* gaseous [Ti(SMe)4]2: PBE0-D3(BJ) closest Ti-S separation between the central atom and its ligands 2.264 Å, longest Ti-S bond length, centre to ligand 2.636 Å, intrinsic atomic orbital partial charge on the central titanium 0.95 e, Bader partial charge on the Ti centre 1.84 e, spacing between the two central atoms 3.280 Å
* gaseous [Ti(SH)4]2: PBE0-D3(BJ) closest Ti-S separation between the central atom and its ligands 2.285 Å, longest Ti-S bond length, centre to ligand 2.865 Å, intrinsic atomic orbital partial charge on the central titanium 1.00 e, Bader partial charge on the Ti centre 1.88 e, spacing between the two central atoms 3.263 Å